Calculated properties

formula	symmetry	case	theory	remark	result
NbSe2 (niobium(IV) selenide)	-	two-dimensional (2D) nanosheet, in-plane strain: -0.75%, biaxial	LDA	without LO-TO splitting	top zone-centre optical mode 299 1/cm
Fe2PtPdNi4	Pmmm	-	PBEsol	-	DOS within ~0.2 eV of E_F 0.809 states/eV per atom; spin polarization P close to the Fermi level -58.37 %; maximum spin magnetic moment on a single atom 2.957 μ_B